Computed values

PET-OMAD-S (machine-learned potential) run on monoclinic ordered In0.2Ga0.8As0.6Sb0.4 (Cm) finished: Voigt–Reuss–Hill shear modulus = 29.09 GPa, E_Hill = 74.00 GPa
SevenNet-0 (machine-learned potential) run on MgZnGe2O6 (Cm) finished: Voigt–Reuss–Hill shear modulus = 40.36 GPa, E_Hill = 107.2 GPa, Γ-point frequency of the computational cell's topmost phonon branch = 754.1 1/cm, Poisson's ratio from the Hill-averaged bulk and shear moduli = 0.328, longitudinal acoustic velocity (polycrystalline average) = 5.703 km/s, transverse acoustic velocity vT in polycrystalline form = 2.885 km/s
r2SCAN meta-GGA run on MgBi2O6 (P42/mnm) (remark: doubtful: the smearing may have much effect on the result) finished: Voigt–Reuss–Hill shear modulus = 59.79 GPa, E_Hill = 157.2 GPa, C11 = 161.7 GPa, C12 = 133.1 GPa
MACE-MPA-0 (machine-learned potential) run on rhombohedral ZnHfO3 (R3c) (remark: doubtful) finished: Voigt–Reuss–Hill shear modulus = 86.80 GPa, E_Hill = 225.4 GPa, C11 = 348.5 GPa, C12 = 169.3 GPa, C13 = 122.6 GPa, C33 = 219.7 GPa
MACE-MPA-0 (machine-learned potential) run on orthorhombic PdPtSiGe (Pmc2_1) finished: Voigt–Reuss–Hill shear modulus = 49.95 GPa, E_Hill = 134.3 GPa, Γ-point frequency of the computational cell's topmost phonon branch = 322.0 1/cm, ΔH_mix relative to PdPtGe2 (Pmc21) and PdPtSi2 (Pmc21) = 4.824 meV per atom
SevenNet-0 (machine-learned potential) run on tetragonal Ba4Zr2SnPbO12 (I4/mmm) finished: Voigt–Reuss–Hill shear modulus = 77.30 GPa, E_Hill = 194.1 GPa, Γ-point frequency of the computational cell's topmost phonon branch = 740.9 1/cm, ΔH_mix relative to Ba2ZrPbO6 (P4/mmm) and Ba2ZrSnO6 (P4/mmm) = 2.413 meV per atom
PET-OMat-S (machine-learned potential) run on monoclinic RuNiSi2 (P2_1) finished: Voigt–Reuss–Hill shear modulus = 92.66 GPa, E_Hill = 242.5 GPa, Poisson's ratio from the Hill-averaged bulk and shear moduli = 0.309, longitudinal acoustic velocity (polycrystalline average) = 6.766 km/s, transverse acoustic velocity vT in polycrystalline form = 3.559 km/s, elastic-constant Debye temperature TD = 514.0 K
MACE-MPA-0 (machine-learned potential) run on Li3Al2GaO6 (C2/m) finished: Voigt–Reuss–Hill shear modulus = 95.94 GPa, E_Hill = 237.4 GPa, Γ-point frequency of the computational cell's topmost phonon branch = 643.6 1/cm, ΔH_mix relative to LiGaO2 (R-3m) and LiAlO2 (R-3m) = 3.078 meV per atom, Poisson's ratio from the Hill-averaged bulk and shear moduli = 0.237, longitudinal acoustic velocity (polycrystalline average) = 8.473 km/s
MACE-MPA-0 (machine-learned potential) run on cubic ordered Ti3Al0.75In0.25N (Im-3m) finished: Voigt–Reuss–Hill shear modulus = 83.55 GPa, E_Hill = 209.7 GPa, Γ-point frequency of the computational cell's topmost phonon branch = 505.4 1/cm, Poisson's ratio from the Hill-averaged bulk and shear moduli = 0.255, longitudinal acoustic velocity (polycrystalline average) = 7.269 km/s, transverse acoustic velocity vT in polycrystalline form = 4.169 km/s
PET-OMat-S (machine-learned potential) run on MgZn4Te5 (R3m) finished: Voigt–Reuss–Hill shear modulus = 17.23 GPa, E_Hill = 45.09 GPa, C11 = 66.15 GPa, C12 = 27.48 GPa, C13 = 22.95 GPa, C33 = 74.59 GPa
DFT (PBE) run on hexagonal Mg3La3TlGa2 (P-6) (remark: doubtful: differences from other cells or methods may come from unequal k-meshes, smearings or other settings) finished: Voigt–Reuss–Hill shear modulus = 31.66 GPa, E_Hill = 78.09 GPa
DFT (PBEsol) run on cubic titanium orthosilicate (F-43m) finished: Voigt–Reuss–Hill shear modulus = 25.95 GPa, E_Hill = 72.48 GPa, Γ-point frequency of the computational cell's topmost phonon branch = 1137 1/cm, Poisson's ratio from the Hill-averaged bulk and shear moduli = 0.396, longitudinal acoustic velocity (polycrystalline average) = 8.953 km/s, transverse acoustic velocity vT in polycrystalline form = 3.710 km/s